{"compound": "Co₃Pt₅(110) surface", "space_group": "P4/mmm", "system": "5.7 Å film", "method": "BEEF-vdW", "calculated E_gap [eV]": 0.00}
{"compound": "Mo₃VS₄Se₄", "space_group": "Imm2", "system": "Fe atom occupying a Mo lattice site (Fe_{Mo}) (next to 4 S and 2 Se), 1 in 6", "method": "rVV10", "DOS within ~0.4 eV of E_F [states/eV per atom]": 0.192}